## a-InGaZnO4 (cooling rate 3 K/ps), Zn atom (neighbours O at 1.90, 1.93 and 1.96 Å; H at 1.73 Å; nearest metal In at 3.04 Å; 1.73 Å from the defect) at interstitial H (charge -1; as H on metal; nearest metals Zn at 1.7 Å, In at 1.8 Å, In at 2.8 Å, Ga at 3.3 Å and Zn at 3.5 Å)
HSE06 ΔSCF on r2SCAN geometries results
remark: not checked against measurements; a learned potential made the glass; usually not the lowest form at this charge; without the cell's charged background, about 0.2 eV higher per unit of positive charge
Zn 2p core-level binding energy shift relative to the Zn average in the defect-free film: -0.09 eV

## gas-phase dissociation Ru(PhEt)(dmbd) → Ru(PhEt) + dmbd, PhEt: ethylbenzene, dmbd: 2,3-dimethylbutadiene
ωB97M-V//ωB97X-D3(BJ) results
remark: not checked against measurements
D_0: 3.54 eV

## AlMe3 adsorbed on bare NiSi(010), in the setting Pnma, whose b is the shortest axis, coverage 0.89 per nm², intact
r2SCAN+rVV10 results
remark: the thin slab distorts; the surface is metastable, as it has a lower form; at best metastable, as a reacted form is lower in r2SCAN+rVV10
adsorption-induced deformation energy of the surface: 0.52 eV
E(adsorbate in adsorbed geometry) − E(relaxed free adsorbate): 1.52 eV
interaction energy of the deformed adsorbate and surface: -3.33 eV
dispersion component of the adsorption energy from the nonlocal correlation functional: -0.46 eV

## gaseous InFCl2, name: dichlorofluoroindium
CCSD(T)//ωB97X-D3(BJ) results
remark: not checked against measurements
vertical ionisation energy (VIE): 12.20 eV
adiabatic ionization energy: 11.45 eV
vertical electron affinity (VEA): 1.19 eV
AEA: 2.41 eV
vertical photodetachment energy of the anion: 3.50 eV

## transition state of the gas-phase ligand metathesis of WF6 with AlCl3 yielding WClF5 and AlCl2F, singlet path, step 2 of 2
ωB97X-D3(BJ) results
d(W–F) for the bond broken by the reaction: 2.16 Å
tungsten-fluorine bond order from Mayer analysis for the bond that the reaction breaks: 0.40
d(Al–Cl) for the bond broken by the reaction: 2.53 Å
aluminum-chlorine bond order from Mayer analysis for the bond that the reaction breaks: 0.36
W-Cl bond distance (bond that forms during the reaction): 2.37 Å
tungsten-chlorine bond order from Mayer analysis for the bond that the reaction forms: 0.91

## reaction AlH(N(CH3)2)2* → AlH(N(CH3)2)* + N(CH3)2* on Al/Ni-terminated NiAl(110)
rev-vdW-DF2 results
remark: this method puts whole depositions too far uphill
reaction energy E_rxn, non-interacting separate adsorbates: 0.74 eV

## free-standing InSe monolayer with Au at the Se site
HSE06 results
remark: not checked against measurements
formation energy when neutral (from fcc Au and solid Se): 2.89 eV

## α-cristobalite SiO2(101) with 2.4 OSiMe3 and 2.4 OH per nm², band of the symmetric Si-C stretch of CH3 bonded to Si (mixed with the motion of the slab's own bonds; 4 modes per cell), 1.6 nm² cell
r2SCAN+rVV10 results
remark: not checked against measurements; one of several forms of this termination; less sure, as it couples to atoms that were held
IIR per cell (E ⊥ surface): 18 km/mol